rhombohedral SrHfNi2Bi2 [#160] | DFT (PBEsol) | a: 4.430 Å | lattice constant c: 23.94 Å
alpha-KHF2, (100)-oriented surface, 5.6 Å slab | PBE0@PBE | IP: 10.7 eV